{"compound": "(110)-oriented chalcopyrite TlCuSe2 surface", "system": "8.3 Å thin film", "method": "LDA", "remark": "doubtful: it includes the strain energy of another functional's geometry", "surface energy [J/m2]": 0.51}
{"compound": "trigonal TaHf3Se7Te", "space_group": "P3m1, No. 156", "method": "PBE+D3(BJ)", "lattice constant a [Å]": 3.658, "lattice constant c [Å]": 24.70}
{"compound": "Ga3Al2P4As", "space_group": "Cm", "system": "neutral P vacancy (site 3 of 4), 30-atom cell", "method": "PBEsol", "net spin moment of the cell [μB]": 0.996, "largest spin moment on one atom [μB]": 0.138}
{"compound": "rhombohedral GeSb2Se4", "space_group": "R3m, No. 160", "system": "two-dimensional crystal, thickness 1 layer", "method": "LDA", "remark": "doubtful", "electron affinity [eV]": 5.70}
{"compound": "beta-tin Si", "method": "SCC-DFTB (tight binding)", "density of states within about 0.4 eV of the Fermi level [states/eV per atom]": 0.389}
{"compound": "hexagonal Fe4MnTa", "space_group": "P63mc, No. 186", "system": "Hf_Ta, with 25% hafnium", "method": "PBEsol", "lattice constant a [Å]": 4.676, "lattice constant c [Å]": 7.595, "mean distance from the doped site to its 16 nearest neighbours [Å]": 2.783, "change in volume per atom [%]": 1.146}
{"compound": "(010)-oriented monoclinic ordered Ge0.5Si0.5O2 surface", "space_group": "Cc, No. 9", "system": "8.9 Å thin film", "method": "PBE", "electron affinity [eV]": 5.47}
{"compound": "InGaSeTe", "space_group": "P-6m2", "system": "neutral Se vacancy, 32-atom cell", "method": "PBE+D3(BJ)", "mean outward shift of the defect site's first shell of neighbours [Å]": 0.797, "largest shift of a host atom [Å]": 0.821}
{"compound": "dhcp Ag", "system": "Cd_Ag (site 2 of 2), 1-in-36 replacement", "method": "PBEsol", "remark": "doubtful", "density of states within about 0.4 eV of the Fermi level [states/eV per atom]": 0.252}
{"compound": "Na2SO4-V", "system": "Pt_Na, 1-in-8 replacement", "method": "MS2", "calculated widest gap near the Fermi level [eV]": 1.257, "calculated gap between filled and empty levels [eV]": 1.257}
{"compound": "BiSbTe3", "space_group": "P2/m", "method": "PBE+D3", "volume [Å³/atom]": 34.1}
{"compound": "rhombohedral HfMgO3", "space_group": "R3c, No. 161", "method": "PBEsol", "formation energy [eV/atom]": -3.21}
{"compound": "monoclinic PdPtGe2", "space_group": "P21/m, No. 11", "method": "PBEsol", "formation energy [eV/atom]": -0.52}
{"compound": "monoclinic ordered Sc0.5In0.5N", "space_group": "P2/m, No. 10", "method": "mBJ", "calculated widest gap near the Fermi level [eV]": 2.442, "calculated gap between filled and empty levels [eV]": 2.442}
{"compound": "trigonal In9MgLa2", "space_group": "P-3m1, No. 164", "system": "La_i⁰, 36-atom cell, μi = μi(pure element)", "method": "PBE", "formation energy [eV]": -1.36}
{"compound": "Fe", "system": "(110)-oriented film, about 8 Å thick, with ruthenium in place of the outermost iron", "method": "LDA", "density of states within about 0.2 eV of the Fermi level [states/eV per atom]": 1.387, "spin polarisation near the Fermi level [%]": 1.05, "largest spin moment on one atom [μB]": 2.385}
{"compound": "orthorhombic ordered RuCl1.5Br1.5", "space_group": "Amm2, No. 38", "system": "V_Cl⁰ (site 1 of 2), supercell size: 32 atoms", "method": "LDA", "remark": "doubtful: the average over energy may be far from the value at the Fermi level itself, and can even change the other way", "density of states within about 0.4 eV of the Fermi level [states/eV per atom]": 0.710}
{"compound": "monoclinic MoWS2Se2", "space_group": "Pm, No. 6", "system": "Cl_S (site 2 of 4), 1-in-8 replacement", "method": "r2SCAN+D3(BJ)", "lattice constant a [Å]": 5.591, "lattice constant b [Å]": 3.224, "lattice constant c [Å]": 12.79, "mean distance from the doped site to its 3 nearest neighbours [Å]": 2.510, "change in volume per atom [%]": 0.051}
{"compound": "(11-20)-oriented trigonal Al3PAs2 surface", "space_group": "P3m1, No. 156", "system": "6.0 Å thin film", "method": "PET-OMat-S (machine-learned potential)", "surface energy [J/m2]": 0.79}
{"compound": "(100)-oriented CrB-type ScSi surface", "space_group": "Cmcm, No. 63", "system": "7.9 Å thin film", "method": "PBEsol", "mean distance to the nearest neighbour [Å]": 2.557, "distance between the film's outermost nuclei [Å]": 6.021, "shortest distance between two atoms [Å]": 2.352}
{"compound": "(001)-oriented monoclinic Sn2Ni3Sb2 surface", "space_group": "C2/m, No. 12", "system": "5.1 Å thin film", "method": "LDA", "calculated band gap [eV]": 0.00}
{"compound": "Ga2Al3As5", "space_group": "Cm", "system": "(11-20) surface, 4.0 Å film", "method": "LDA", "calculated band gap [eV]": 1.80}
{"compound": "Al4Hf2C5", "space_group": "C2/m", "system": "Ta substituting for Hf, 1 in 6", "method": "PBE", "density of states within about 0.4 eV of the Fermi level [states/eV per atom]": 0.144}
{"compound": "(0001)-oriented α-quartz GeO2 surface", "system": "7.7 Å thin film", "method": "HSE06@PBE", "ionization potential [eV]": 9.63}